Crystal & System & Theory & Remark & Result \\
\hline
gas-phase reaction ZrCl(OMe)3 → Zr(OMe)3 + Cl & - & a collision-limit estimate on CCSD(T)//PBE0-D3(BJ) & not checked against measurements & log10 of an upper bound on the high-pressure rate constant in s⁻¹ (200 °C) -36.9; log10 of an upper bound on the high-pressure rate constant in s⁻¹ (300 °C) -27.3; log10 of an upper bound on the high-pressure rate constant in s⁻¹ (400 °C) -20.6 \\
gas-phase reaction Ru(MeCp)(dmpd) → Ru(MeCp) + dmpd & dmpd: 2,4-dimethylpentadienyl & a collision-limit estimate on PBE0-D3(BJ) & not checked against measurements & log10 of an upper bound on the high-pressure rate constant in s⁻¹ (200 °C) -33.3; log10 of an upper bound on the high-pressure rate constant in s⁻¹ (300 °C) -23.8; log10 of an upper bound on the high-pressure rate constant in s⁻¹ (400 °C) -17.1 \\
gas-phase reaction PtBr → Pt + Br & - & a collision-limit estimate on ωB97M(2)//PBE0-D3(BJ) & not checked against measurements; spin-orbit coupling is treated only roughly; a ground state's spin is unsure; the program warned about an electronic state & log10 of an upper bound on the high-pressure rate constant in s⁻¹ (200 °C) -13.9; log10 of an upper bound on the high-pressure rate constant in s⁻¹ (300 °C) -8.9; log10 of an upper bound on the high-pressure rate constant in s⁻¹ (400 °C) -5.4 \\
gas-phase reaction Mg(SiH3)2 → Mg(SiH3) + SiH3 & - & a collision-limit estimate on ωB97M-V//PBE0-D3(BJ) & not checked against measurements & log10 of an upper bound on the high-pressure rate constant in s⁻¹ (200 °C) -10.3; log10 of an upper bound on the high-pressure rate constant in s⁻¹ (300 °C) -5.4; log10 of an upper bound on the high-pressure rate constant in s⁻¹ (400 °C) -2.1 \\
gas-phase reaction PH2(NiPr2) → PH2 + NiPr2 & - & a collision-limit estimate on ωB97M(2)//PBE0-D3(BJ) & not checked against measurements & log10 of an upper bound on the high-pressure rate constant in s⁻¹ (200 °C) -11.0; log10 of an upper bound on the high-pressure rate constant in s⁻¹ (300 °C) -5.8; log10 of an upper bound on the high-pressure rate constant in s⁻¹ (400 °C) -2.1 \\
gas-phase reaction [Ga(NHMe)3]2 → 2 Ga(NHMe)3 & - & a collision-limit estimate on CCSD(T)//PBE0-D3(BJ) & not checked against measurements & log10 of an upper bound on the high-pressure rate constant in s⁻¹ (200 °C) 1.9; log10 of an upper bound on the high-pressure rate constant in s⁻¹ (300 °C) 5.1; log10 of an upper bound on the high-pressure rate constant in s⁻¹ (400 °C) 7.3 \\
gas-phase reaction [Ge(NEtMe)2]2 → 2 Ge(NEtMe)2 & - & a collision-limit estimate on ωB97M(2)//PBE0-D3(BJ) & not checked against measurements & log10 of an upper bound on the high-pressure rate constant in s⁻¹ (200 °C) 11.6; log10 of an upper bound on the high-pressure rate constant in s⁻¹ (300 °C) 13.0 \\
gas-phase reaction BCl3 → BCl2 + Cl & - & a collision-limit estimate on ωB97M-V//PBE0-D3(BJ) & not checked against measurements & log10 of an upper bound on the high-pressure rate constant in s⁻¹ (200 °C) -38.1; log10 of an upper bound on the high-pressure rate constant in s⁻¹ (300 °C) -28.4; log10 of an upper bound on the high-pressure rate constant in s⁻¹ (400 °C) -21.6 \\
gas-phase reaction GaH3(NMe3) → GaH3 + NMe3 & - & a collision-limit estimate on r²SCAN-D4//PBE0-D3(BJ) & not checked against measurements & log10 of an upper bound on the high-pressure rate constant in s⁻¹ (200 °C) 5.5; log10 of an upper bound on the high-pressure rate constant in s⁻¹ (300 °C) 7.6; log10 of an upper bound on the high-pressure rate constant in s⁻¹ (400 °C) 9.0 \\
gas-phase reaction BiH2Ph → BiH2 + Ph & - & a collision-limit estimate on ωB97M(2)//PBE0-D3(BJ) & not checked against measurements & log10 of an upper bound on the high-pressure rate constant in s⁻¹ (200 °C) -9.7; log10 of an upper bound on the high-pressure rate constant in s⁻¹ (300 °C) -4.9; log10 of an upper bound on the high-pressure rate constant in s⁻¹ (400 °C) -1.6 \\
gas-phase reaction Be(NEtMe)2 → Be(NEtMe) + NEtMe & - & a collision-limit estimate on PBE0-D3(BJ) & not checked against measurements & log10 of an upper bound on the high-pressure rate constant in s⁻¹ (200 °C) -25.3; log10 of an upper bound on the high-pressure rate constant in s⁻¹ (300 °C) -17.3; log10 of an upper bound on the high-pressure rate constant in s⁻¹ (400 °C) -11.8 \\
gas-phase reaction Mg(acac)2(NMe3) → Mg(acac)2 + NMe3 & acac: acetylacetonato & a collision-limit estimate on CCSD(T)//PBE0-D3(BJ) & not checked against measurements & log10 of an upper bound on the high-pressure rate constant in s⁻¹ (200 °C) 10.4; log10 of an upper bound on the high-pressure rate constant in s⁻¹ (300 °C) 11.8; log10 of an upper bound on the high-pressure rate constant in s⁻¹ (400 °C) 12.7 \\
the gas-phase reaction Ag(dmamp) → Ag + dmamp & dmamp: 1-dimethylamino-2-methyl-2-propoxo & a collision-limit estimate on ωB97M-V//PBE0-D3(BJ) & not checked against measurements & log10 of an upper bound on the high-pressure rate constant in s⁻¹ (200 °C) -7.7; log10 of an upper bound on the high-pressure rate constant in s⁻¹ (300 °C) -3.4; log10 of an upper bound on the high-pressure rate constant in s⁻¹ (400 °C) -0.3 \\
gas-phase reaction Mo(CO)5(PH3) → Mo(CO)4(PH3) + CO & - & a collision-limit estimate on ωB97M(2)//PBE0-D3(BJ) & not checked against measurements & log10 of an upper bound on the high-pressure rate constant in s⁻¹ (200 °C) -1.3; log10 of an upper bound on the high-pressure rate constant in s⁻¹ (300 °C) 1.9; log10 of an upper bound on the high-pressure rate constant in s⁻¹ (400 °C) 4.2 \\
gas-phase reaction MoCl5(PH3) → MoCl5 + PH3 & - & a collision-limit estimate on CCSD(T)//PBE0-D3(BJ) & not checked against measurements & log10 of an upper bound on the high-pressure rate constant in s⁻¹ (200 °C) 9.6; log10 of an upper bound on the high-pressure rate constant in s⁻¹ (300 °C) 10.8; log10 of an upper bound on the high-pressure rate constant in s⁻¹ (400 °C) 11.7 \\
gas-phase reaction GeMe3(OEt) → GeMe2(OEt) + Me & - & a collision-limit estimate on r²SCAN-D4//PBE0-D3(BJ) & not checked against measurements & log10 of an upper bound on the high-pressure rate constant in s⁻¹ (200 °C) -15.0; log10 of an upper bound on the high-pressure rate constant in s⁻¹ (300 °C) -9.1; log10 of an upper bound on the high-pressure rate constant in s⁻¹ (400 °C) -5.0 \\
gas-phase reaction ScCl2(NEtMe) → ScCl2 + NEtMe & - & a collision-limit estimate on r²SCAN-D4//PBE0-D3(BJ) & not checked against measurements & log10 of an upper bound on the high-pressure rate constant in s⁻¹ (200 °C) -20.3; log10 of an upper bound on the high-pressure rate constant in s⁻¹ (300 °C) -13.4; log10 of an upper bound on the high-pressure rate constant in s⁻¹ (400 °C) -8.6 \\
gas-phase reaction [InMe2(NMe2)]2 → 2 InMe2(NMe2) & - & a collision-limit estimate on PBE0-D3(BJ) & not checked against measurements & log10 of an upper bound on the high-pressure rate constant in s⁻¹ (200 °C) -1.2; log10 of an upper bound on the high-pressure rate constant in s⁻¹ (300 °C) 2.5; log10 of an upper bound on the high-pressure rate constant in s⁻¹ (400 °C) 5.0 \\
gas-phase reaction SnH2(thf) → SnH2 + THF & thf: tetrahydrofuran & a collision-limit estimate on ωB97M-V//PBE0-D3(BJ) & not checked against measurements & log10 of an upper bound on the high-pressure rate constant in s⁻¹ (200 °C) 8.9; log10 of an upper bound on the high-pressure rate constant in s⁻¹ (300 °C) 10.3; log10 of an upper bound on the high-pressure rate constant in s⁻¹ (400 °C) 11.2 \\
gas-phase reaction Zr(MeCp)Br3 → Zr(MeCp)Br2 + Br & - & a collision-limit estimate on ωB97M(2)//PBE0-D3(BJ) & not checked against measurements & log10 of an upper bound on the high-pressure rate constant in s⁻¹ (200 °C) -26.2; log10 of an upper bound on the high-pressure rate constant in s⁻¹ (300 °C) -18.6; log10 of an upper bound on the high-pressure rate constant in s⁻¹ (400 °C) -13.2 \\
gas-phase reaction MgCl(OMe) → MgCl + OMe & - & a collision-limit estimate on ωB97M(2)//PBE0-D3(BJ) & not checked against measurements & log10 of an upper bound on the high-pressure rate constant in s⁻¹ (200 °C) -23.8; log10 of an upper bound on the high-pressure rate constant in s⁻¹ (300 °C) -16.5; log10 of an upper bound on the high-pressure rate constant in s⁻¹ (400 °C) -11.4 \\
the gas-phase reaction [Ag(NEt2)]2 → 2 Ag(NEt2) & - & a collision-limit estimate on ωB97M(2)//PBE0-D3(BJ) & not checked against measurements & log10 of an upper bound on the high-pressure rate constant in s⁻¹ (200 °C) -3.5; log10 of an upper bound on the high-pressure rate constant in s⁻¹ (300 °C) 0.6; log10 of an upper bound on the high-pressure rate constant in s⁻¹ (400 °C) 3.6 \\
gas-phase reaction GeMe3F → GeMe2F + Me & - & a collision-limit estimate on ωB97M(2)//PBE0-D3(BJ) & not checked against measurements & log10 of an upper bound on the high-pressure rate constant in s⁻¹ (200 °C) -19.5; log10 of an upper bound on the high-pressure rate constant in s⁻¹ (300 °C) -12.8; log10 of an upper bound on the high-pressure rate constant in s⁻¹ (400 °C) -8.1 \\
gas-phase reaction GaH2(OH) → GaH(OH) + H & - & a collision-limit estimate on r²SCAN-D4//PBE0-D3(BJ) & not checked against measurements & log10 of an upper bound on the high-pressure rate constant in s⁻¹ (200 °C) -18.5; log10 of an upper bound on the high-pressure rate constant in s⁻¹ (300 °C) -12.4; log10 of an upper bound on the high-pressure rate constant in s⁻¹ (400 °C) -8.0 \\
gas-phase reaction Si(NMe2)3(OCH2CF3) → Si(NMe2)3 + OCH2CF3 & - & a collision-limit estimate on CCSD(T)//PBE0-D3(BJ) & not checked against measurements & log10 of an upper bound on the high-pressure rate constant in s⁻¹ (200 °C) -36.9; log10 of an upper bound on the high-pressure rate constant in s⁻¹ (300 °C) -26.7; log10 of an upper bound on the high-pressure rate constant in s⁻¹ (400 °C) -19.6 \\
gas-phase reaction SbMe2Et → SbMe2 + Et & - & a collision-limit estimate on CCSD(T)//PBE0-D3(BJ) & not checked against measurements & log10 of an upper bound on the high-pressure rate constant in s⁻¹ (200 °C) -6.8; log10 of an upper bound on the high-pressure rate constant in s⁻¹ (300 °C) -2.3; log10 of an upper bound on the high-pressure rate constant in s⁻¹ (400 °C) 0.9 \\
gas-phase reaction Ba(iPrCp)2 → Ba(iPrCp) + iPrCp & - & a collision-limit estimate on ωB97M(2)//PBE0-D3(BJ) & not checked against measurements & log10 of an upper bound on the high-pressure rate constant in s⁻¹ (200 °C) -20.4; log10 of an upper bound on the high-pressure rate constant in s⁻¹ (300 °C) -13.1; log10 of an upper bound on the high-pressure rate constant in s⁻¹ (400 °C) -8.0 \\
gas-phase reaction AsCl2 → AsCl + Cl & - & a collision-limit estimate on r²SCAN-D4//PBE0-D3(BJ) & not checked against measurements & log10 of an upper bound on the high-pressure rate constant in s⁻¹ (200 °C) -19.1; log10 of an upper bound on the high-pressure rate constant in s⁻¹ (300 °C) -13.0; log10 of an upper bound on the high-pressure rate constant in s⁻¹ (400 °C) -8.8 \\
gas-phase reaction V(OMe)4 → V(OMe)3 + OMe & - & a collision-limit estimate on PBE0-D3(BJ) & not checked against measurements & log10 of an upper bound on the high-pressure rate constant in s⁻¹ (200 °C) -16.2; log10 of an upper bound on the high-pressure rate constant in s⁻¹ (300 °C) -10.0; log10 of an upper bound on the high-pressure rate constant in s⁻¹ (400 °C) -5.6 \\
gas-phase reaction CoCp(CO)(SMe2) → CoCp(CO) + Me2S & - & a collision-limit estimate on PBE0-D3(BJ) & not checked against measurements; a ground state's spin is unsure; at the collision or kT/h limit & log10 of an upper bound on the high-pressure rate constant in s⁻¹ (300 °C) 13.1; log10 of an upper bound on the high-pressure rate constant in s⁻¹ (400 °C) 13.1 \\
gas-phase reaction PtCl2(cod) → PtCl2 + cod & cod: 1,5-cyclooctadiene & a collision-limit estimate on ωB97M-V//PBE0-D3(BJ) & not checked against measurements; spin-orbit coupling is treated only roughly & log10 of an upper bound on the high-pressure rate constant in s⁻¹ (200 °C) -14.0; log10 of an upper bound on the high-pressure rate constant in s⁻¹ (300 °C) -8.2; log10 of an upper bound on the high-pressure rate constant in s⁻¹ (400 °C) -4.1 \\
gas-phase reaction GaH3 → GaH2 + H & - & a collision-limit estimate on ωB97M-V//PBE0-D3(BJ) & not checked against measurements & log10 of an upper bound on the high-pressure rate constant in s⁻¹ (200 °C) -20.2; log10 of an upper bound on the high-pressure rate constant in s⁻¹ (300 °C) -13.7; log10 of an upper bound on the high-pressure rate constant in s⁻¹ (400 °C) -9.1 \\